Within RPBE//rev-vdW-DF2, the reaction Pt(CH3)3(Cp)* → Pt(CH3)2(Cp)* + CH3* on Si-terminated PtSi(011) (axes b < a < c) precovered with 3.8 N(CH3)2 per nm² (1.58 nm² surface supercell) is found to have an energy of the transition state relative to the gas-phase reactant of 1.89 eV.
Within rev-vdW-DF2, the reaction Rh(CH2CHCH2)(CO)2* → Rh(CH2CCH2)(CO)2* + H* on Si-terminated MnP-type RhSi(011) (axes b < a < c) precovered with 7.6 CH3 per nm² (1.58 nm² surface supercell) (remark: this method missed its lab check on clean surfaces' barriers; the barrier may be far too high, as the path may not begin at the reactant's lowest pose; the layer rearranges into a higher form than its reference, and a lower one may exist; the search may have missed a lower arrangement of the layer; the barrier may be too low, as DFT didn't follow the whole path) is found to have an energy of the transition state relative to the gas-phase reactant of 1.26 eV and an energy of the transition state less that on the clean surface, both relative to the gas of 2.27 eV.
the reaction AlH3(N(CH3)3)* → AlH2(N(CH3)3)* + H* on Al-terminated θ-CuAl2(001) precovered with 2.2 hfac per nm² (1.83 nm² cell, hfac: hexafluoroacetylacetonate) was studied in r2SCAN+rVV10//rev-vdW-DF2 (remark: the same calculation in rev-vdW-DF2 missed its lab check on clean surfaces' barriers; the layer has a lower arrangement that the search missed; counts from the reactant's rearranged layer; the top may be too high, as its layer is in a higher form than the reactant's; the search may have missed a lower arrangement of the layer), where its energy of the transition state relative to the gas-phase reactant equals -1.86 eV.
Within rev-vdW-DF2, the reaction Al(EtCp)(CH3)2* → Al(EtCp)(CH3)* + CH3* on Al/Ru-terminated RuAl(110) (remark: this method missed its lab check; the top lies below the separated reactants or products) is found to have an energy of the transition state relative to the gas-phase reactant of -3.16 eV.
the bond scission of adsorbed CH₃F that gives CH₃* and F* on cobalt (0001) was studied in RPBE//rev-vdW-DF2 (remark: the barrier may be too low, as DFT didn't follow the whole path), where its energy of the transition state relative to the gas-phase reactant equals 1.29 eV.
the elementary step N₂H₄* ⟶ NH₂NH* + H* on a Ru(101̄5) surface precovered with 4-isopropyltoluene at 0.6 nm⁻² (1.69 nm² cell, cymene: p-cymene) was studied in r2SCAN+rVV10//rev-vdW-DF2 (remark: the same calculation in rev-vdW-DF2 missed its lab check on clean surfaces' barriers; the search may have missed a lower arrangement of the layer; any barrier to entering the layer is left out), where its energy of the transition state relative to the gas-phase reactant equals -1.38 eV.
the reaction Ni(dmap)2* → Ni(CH3N(CH3)CHCH(CH3)O)(dmap)* + H* on Ni/Si-terminated NiSi(111) precovered with 2.6 N(CH3)2 per nm² (1.54 nm² cell, dmap: 1-dimethylamino-2-propoxide) was studied in optB88-vdW//rev-vdW-DF2 (remark: the same calculation in rev-vdW-DF2 missed its lab check on clean surfaces' barriers; the layer rearranges into a higher form than its reference, and a lower one may exist; any barrier to entering the layer is left out), where its energy of the transition state relative to the gas-phase reactant equals -0.81 eV.
the reaction Rh(MeCp)(chd)* → Rh(cyclo[C(CH2)CHCHCHCH])(chd)* + H* on Rh(211) precovered with 11.2 H per nm² (1.78 nm² cell, chd: 1,3-cyclohexadiene) was studied in optB88-vdW//rev-vdW-DF2 (remark: the same calculation in rev-vdW-DF2 missed its lab check on clean surfaces' barriers; the saddle has no imaginary mode on a rigid slab), where its energy of the transition state relative to the gas-phase reactant equals -1.43 eV and its energy of the transition state less that on the clean surface, both relative to the gas equals 1.09 eV.
the HCOOH* → HCO* + OH* step on acac-precovered Mo(110) (2.3 acac nm⁻²) (1.75 nm² cell, acac: acetylacetonate) was studied in optB88-vdW//rev-vdW-DF2 (remark: the same calculation in rev-vdW-DF2 missed its lab check on clean surfaces' barriers; the layer has a lower arrangement that the search missed; any barrier to entering the layer is left out), where its energy of the transition state relative to the gas-phase reactant equals -0.64 eV.
Within RPBE//rev-vdW-DF2, the dissociation of adsorbed HF into adsorbed F and H on the Si-terminated (111) surface of C54-type TiSi₂ precovered with 15.4 F per nm² (1.36 nm² surface supercell) (remark: the layer has a lower arrangement that the search missed; the surface itself rearranges; counts from the reactant's rearranged layer; may include a further rebuilding of the surface) is found to have an energy of the transition state relative to the gas-phase reactant of 0.88 eV and an energy of the transition state less that on the clean surface, both relative to the gas of 0.45 eV.
Within RPBE//rev-vdW-DF2, the elementary step Co(CO)₃(NO)* ⟶ Co(CO)₂(NO)* + CO* on CoSi₂(111) (Si termination) precovered with 2.7 N(CH₃)₂/nm² (1.12 nm² surface supercell) (remark: any barrier to entering the layer is left out; DFT didn't follow the whole path) is found to have an energy of the transition state relative to the gas-phase reactant of 1.94 eV.
SiH₄(ads) → SiH₃(ads) + H(ads) on MoSi₂(112) (tetragonal, Si termination, Br precoverage 6.5 nm⁻²) (1.24 nm² surface supercell) was studied in r2SCAN+rVV10//rev-vdW-DF2 (remark: the same calculation in rev-vdW-DF2 missed its lab check on clean surfaces' barriers; the layer has a lower arrangement that the search missed; the surface itself rearranges; the layer rearranges into a higher form than its reference, and a lower one may exist), where its energy of the transition state relative to the gas-phase reactant equals 0.26 eV and its energy of the transition state less that on the clean surface, both relative to the gas equals 0.10 eV.
Within RPBE//rev-vdW-DF2, the reaction SiH₃Cl* → SiH₃* + Cl* on Ni-terminated δ-Ni₂Si(100) (axes b < a < c) precovered with 2.9 CH₂CHCH₂ per nm² (1.05 nm² surface supercell) (remark: the barrier may be too high, as the path starts above the reactants' lowest state; the layer rearranges into a higher form than its reference, and a lower one may exist; the barrier may be too low, as DFT didn't follow the whole path) is found to have an energy of the transition state relative to the gas-phase reactant of 1.04 eV and an energy of the transition state less that on the clean surface, both relative to the gas of 1.45 eV.
the reaction NiCp(NO)* → Ni(Cp)* + NO* on Al/Ni-terminated NiAl(110) precovered with 22.4 Ni per nm² (0.94 nm² cell) was studied in r2SCAN+rVV10//rev-vdW-DF2 (remark: the same calculation in rev-vdW-DF2 missed its lab check on clean surfaces' barriers; the surface itself rearranges; may include the slab's own magnetism; the layer rearranges into a higher form than its reference, and a lower one may exist), where its energy of the transition state relative to the gas-phase reactant equals -3.40 eV.
SiH₃N(CH₃)₂(ads) → SiH₂N(CH₃)₂(ads) + H(ads) on WSi₂(112) (tetragonal, Si termination, O precoverage 12.9 nm⁻²) (1.24 nm² surface supercell) was studied in RPBE//rev-vdW-DF2 (remark: the surface itself rearranges; may include a further rebuilding of the surface; any barrier to entering the layer is left out), where its energy of the transition state relative to the gas-phase reactant equals 1.29 eV.
the reaction SiH3N(CH3)2* → SiH2N(CH3)2* + H* on Si-terminated IrSi(011) (axes b < a < c) precovered with 3.8 N(CH3)2 per nm² (1.57 nm² surface supercell) was studied in RPBE//rev-vdW-DF2 (remark: the layer rearranges into a higher form than its reference, and a lower one may exist; any barrier to entering the layer is left out), where its energy of the transition state relative to the gas-phase reactant equals 2.01 eV.